Mg4Pt5In [P4/mmm] was studied in DFT-r2SCAN, where its unscreened Drude ħω_p equals 6.44 eV, its minimum Drude plasma frequency over polarization directions equals 6.11 eV, its energy of the lowest plasmon mode equals 15.80 eV, its plasmonic quality factor −ε_1/ε_2 at 633 nm equals 0.51, its solar-weighted absorptance of an optically thick sample equals 32 % and its daylight transmittance of a 10 nm film equals 29 %. Within r²SCAN+rVV10 shifted to the HSE06 gap, ordered Sn0.75Ge0.25S [Pm] is found to have a computed onset energy in excess of the band gap E_g of 0.55 eV, a direct-transition absorption onset at α = 10 × 10⁴ cm⁻¹ of 2.16 eV, an absorption coefficient at 589 nm from direct transitions of 8.1 per μm and a limiting efficiency of a 0.5-micrometre-thick solar cell based on the direct absorption spectrum of 17.6 %. Within DFT-r2SCAN, SrZnV2O7 [P21/c] is found to have an energy spacing of the two uppermost valence bands of 0.00 eV. Within DFT-HSE06, vanadium trifluoride oxide [P21/c] is found to have a computed lowest direct bandgap of 5.39 eV and a computed band-gap energy (incl. SOC) of 5.35 eV. Ca2HfVO6 [P21/c] was studied in r²SCAN+U, where its Hf 5d electron count per atom (filled states) equals 1.8, its occupied Hf 5d band center relative to the valence band maximum equals -4.43 eV, its V 3d electron count per atom (filled states) equals 2.9, its occupied V 3d band center relative to the valence band maximum equals -3.67 eV, its O 2p electron count per atom (filled states) equals 5.1 and its occupied O 2p band center relative to the valence band maximum equals -3.44 eV. perovskite InCrO3 was studied in r²SCAN+U, where its first-order pressure coefficient of the electronic gap equals 16.0 meV/GPa, its computed V(dE_g/dV) equals -3.35 eV, its computed slope of the minimum direct gap vs. ln(V/V_0) equals -1.52 eV, its slope of ln(magnetic moment) vs. ln(volume) equals 0.21 and its bulk modulus (K) equals 210 GPa. Within DFT-r2SCAN, La3Ni2Ir7 [R-3m] is found to have a plasma frequency of 2.84 eV, a root-mean-square Fermi velocity of 2.36 ×10⁵ m/s, a bulk resistivity × electron mean free path of 15.7 ×10⁻¹⁶ Ω m², a lowest free-carrier plasma energy of 2.68 eV, a maximum Drude plasma frequency of 2.92 eV and a figure of merit ρλ along the optimal transport axis of 14.8 ×10⁻¹⁶ Ω m². Rb5NpO6 [C2/m] was studied in DFT-r2SCAN, where its energy spacing of the two uppermost valence bands equals 0.00 eV. Within DFT-r2SCAN, V2WIr3 [P4/mmm] is found to have a computed band gap of 0.0 eV. C26H20Mn2N4O12P2 [P-1] was studied in r²SCAN+rVV10, where its m_e* at 12° from [110] equals 1.6 m0 and its effective electron mass at 19° to the a direction equals 2.7 m0. Rh2Ir [I4/mmm] was studied in DFT-r2SCAN, where its reflectivity at 450 nm equals 77 %, its reflectivity at 550 nm equals 82 %, its reflectivity at 633 nm equals 80 % and its reflectivity at 650 nm equals 80 %. Na2Mn3O7 [P-1] was studied in r²SCAN+U, where its K/G equals 2.73, its longitudinal sound velocity equals 5.91 km/s, its shear-wave speed c_s equals 2.93 km/s, its Debye sound velocity v_D equals 3.29 km/s, its Debye temperature (Θ_D) equals 435 K and its glass limit of κ_lat equals 1.3 W/m·K. YbVO3 [P-1] was studied in r²SCAN+U, where its Yb 5d electron count per atom (filled states) equals 1.0, its occupied Yb 5d band centre relative to E_F equals -5.22 eV, its Yb 4f electron count per atom (filled states) equals 13.3, its occupied Yb 4f band centre relative to E_F equals -1.41 eV, its V 3d electron count per atom (filled states) equals 3.1 and its occupied V 3d band centre relative to E_F equals -3.40 eV. Within DFT-r2SCAN, YMgPd5P2 [P4/mmm] is found to have a formation enthalpy of -0.9 eV atom⁻¹. Within r²SCAN+rVV10, K2U2NpS6 [C2/m] is found to have a saturation magnetic polarisation J_s of 0.33 T and a spin polarization of the density of states at the Fermi level of 100 %. Within DFT-r2SCAN, SrAgAl [P21/c] is found to have a principal component of the electric field gradient at the aluminum site of -1.11 ×10²¹ V/m², an EFG asymmetry parameter η at the Al site of 0.58, an unsigned quadrupole coupling constant (QCC) of Al of 3.92 MHz and a highest nuclear quadrupole resonance frequency of aluminum of 1.11 MHz. Within DFT-r2SCAN, Hf6FeSb2 [P-62m] is found to have a D(E_F) of 0.54 per eV per atom. Na2BaGeTe4 [I-42m] was studied in r²SCAN+SOC, where its spin-orbit-induced spin splitting in the valence band equals 5 meV, its α (VB spin splitting) equals 0.21 eV Å and its spin splitting Δ_CB equals 0.00 meV. Within DFT-r2SCAN, Sc2AuSi [Amm2] is found to have an elastic constant C11 of 171 GPa, an elastic constant C12 of 86.1 GPa, an elastic constant C13 of 75.6 GPa, an elastic constant C22 of 128 GPa, an elastic constant C23 of 62.3 GPa and an elastic constant C33 of 207 GPa. Within r²SCAN+rVV10, KHoS2 [R-3m] is found to have an elastic constant C11 of 106 GPa, an elastic constant C12 of 27.3 GPa, an elastic constant C13 of 28.2 GPa, an elastic constant C33 of 83.0 GPa, an elastic constant C44 of 32.8 GPa and an elastic constant C14 of 11.7 GPa. CaPtP2O7 [Imma] was studied in DFT-r2SCAN, where its m_e* equals 4.20 m0. ZrRuGa [P-62m] was studied in DFT-r2SCAN (remark: metallic, and in good metals electrons carry most of the heat), where its carrier thermal conductivity LσT at room temperature calculated with PBEsol equals 10 W/m·K, its K/G equals 1.81, its longitudinal sound velocity equals 5.96 km/s, its shear-wave speed c_s equals 3.36 km/s, its Debye sound velocity v_D equals 3.73 km/s, its Debye temperature (Θ_D) equals 437 K and its glass limit of κ_lat equals 1.1 W/m·K. Within DFT-r2SCAN, IrInGa2 [Cmcm] is found to have an imaginary part of the interband dielectric function at 3 eV of 21 and an imaginary part of the interband dielectric function at 5 eV of 11. Within r²SCAN+U+rVV10, C4H12CoO9 [Cc] is found to have an effective mass of electrons at an angle of 2° to the normal of the (100) plane of 29 m0 and an effective mass of electrons along the crystallographic b axis of 43 m0.